| formula | space group | system | method | remark | result |
|---|---|---|---|---|---|
| initially bare Nb(110), after adsorbing 13.0 I per nm² | - | removal of one surface atom as NbI3(g), 0.92 nm² cell | r2SCAN+rVV10 | not checked against measurements; a rebuilt layer, which a real surface needn't reach; an upper bound | lowest-energy removal cost among the sites examined, any ligands taken off the surface 2.58 eV |
| amorphous InZnO_x (In/Zn = 1/5) | - | Zn atom (bonded to 4 O; 3.59 Å from the defect) at interstitial H (charge +1; as a hydroxyl; nearest metals Zn at 2.4 Å, Zn at 2.5 Å, Zn at 2.5 Å, Zn at 2.6 Å and Zn at 2.6 Å) | r2SCAN | not checked against measurements; a learned potential made the glass; includes a lasting rearrangement of the glass; without the cell's charged background, about 0.2 eV higher per unit of positive charge; with the core hole its sign may differ | Zn 1s binding energy shift in the initial-state approximation, relative to the Zn mean in the pristine film -0.17 eV; initial-state contribution to the Zn 1s binding energy shift, referenced to the same atom with no defect present 0.04 eV |
| NbAl3 (niobium trialuminide) | I4/mmm | Mo_Al center, most favorable crystallographically distinct site | RPBE on r2SCAN geometries | not checked against measurements | Mo impurity formation energy, referenced to bulk Mo and bulk Al 1.94 eV |
| single Cu adatom on Al(111) with Mn in a quarter of its top layer | - | - | PBEsol | the added element's arrangement is assumed | nearest-neighbour distance to Al at the saddle point for the most facile hop 2.31 Å; transition-state height above the clean surface's topmost atom, for the lowest-barrier hop 1.57 Å; Bader partial charge at the lowest-barrier hop's transition state -0.94 e; unsigned Hirshfeld spin moment of the adatom in the transition state for the easiest hop 0.01 μ_B |
| OsSi | Pm-3m | free-standing 1.25 nm thick (110) film, 6 atomic layers, 300 K, current along [1-10] | r2SCAN | not checked against measurements | width-normalized ballistic conductance at ΔE_F = -0.2 eV 9.34 G₀/nm; width-normalized ballistic conductance at ΔE_F = -0.1 eV 8.63 G₀/nm; width-normalized ballistic conductance at ΔE_F = +0.1 eV 6.01 G₀/nm; width-normalized ballistic conductance at ΔE_F = +0.2 eV 4.74 G₀/nm |
| α-cristobalite SiO2(101) with 4.9 single silanols per nm² | - | band of the Si-O stretch of OH bonded to Si (mixed with the bend of OH bonded to Si; the lower in wavenumber of 2 such; one mode per cell) at the reacting site after the step Hf-O-H* + SiH3(NiPr2) → Hf-O-SiH3* + HNiPr2 (earlier: HfCl4 binds at O-H and loses Cl as HCl, then H2O replaces the grafted group's Cl with OH, releasing HCl (three times)), 1.6 nm² cell | PBEsol | not checked against measurements; the product may have lower forms; rough, from few k-points | absolute IR intensity A per cell (E ∥ surface, both directions summed) 13 km/mol |
| chd* → cyclo[CH2CHCHCHCHCH]* + H* on Mo(110) at a (CH3)3CN precoverage of 2.9 nm⁻² | - | 1.75 nm² cell, chd: 1,3-cyclohexadiene | RPBE//rev-vdW-DF2 | the clean surface's cell may differ in width | change in transition-state energy from the clean surface, with both energies relative to the gas 2.41 eV |
| W(110)/m-HfO2(010)/W(110) (+5.6 O/nm²) | - | O atom (bonded to 3 Hf at 2.04 to 2.09 Å; 3.0 Å from the defect's centre; 4.4 Å into the monoclinic HfO2(010) from the electrode's outer plane) at Si on Hf's site (2.0 Å into the monoclinic HfO2(010) from the electrode's outer plane) in a stack | r2SCAN | one small model of the interface; includes a wider rearrangement of the stack | ground-state atoms-in-molecules (AIM) charge on O -1.31 e; number of screening electrons drawn onto the core-hole atom in states within roughly 1 eV of the Fermi energy 0.00 |
| amorphous SiO2 on monolayer MoS2 | - | Mo atom (bonded to 5 S at 2.36 to 2.37 Å; 2.4 Å from the defect's centre; 2.9 Å into the monolayer MoS2 from the other interface) at an S vacancy (charge +1; spin moment 1 μB; 1.5 Å into the monolayer MoS2 from the interface) in a stack | HSE06 ΔSCF on HSE06+D3(BJ) geometries | atoms' shifts narrowly missed their lab check; one small model of the interface; the mean of any spin-split line; includes a wider rearrangement of the stack; atoms move off their sites; includes a move of the unpaired electrons, which photoemission may not show | Mo 3d core-level binding-energy shift relative to the mean line inside the defect-free monolayer MoS2 0.33 eV |
| MgSe2Zn | P-4m2 | Sn_Mg center, alloy with an ordered atomic arrangement | DD-RSH-CAM | - | 300 K emission peak width (FWHM) for capture of a VBM hole by the +1 charge state 0.45 eV |
| amorphous porous organosilicate (SiCOH) with a 2:3 molar ratio of methyl groups to silicon (Si27C18O45H54 structural model) | - | reaction Si-O + H2S → Si-SH + H-O of one molecule with one Si-O bond, product state for one 1.61 Å Si–O bond chosen for a low-energy transition state, attacked Si bonded to 4 O, leaving O bonded to 2 Si with a bond angle of 146° | r2SCAN+rVV10 | the glass is a bond-switching model | distance of the departing oxygen atom from the attacked silicon atom 3.40 Å; internuclear distance r between the attacked silicon and the sulfur of the attacking molecule 2.13 Å; separation between the incoming molecule's S and the transferred H 3.25 Å; r(leaving O···transferred H) 0.97 Å |
| exchange reaction SnCl2(g) + AlH(CH3)2(g) → SnHCl(g) + Al(CH3)2Cl(g) | - | - | ωB97X-D3(BJ) | - | ΔS_r(T = 298 K, P = 1 bar) 0.9 J/(mol K); ΣZPE(products) − ΣZPE(reactants) -0.5 kJ mol⁻¹ |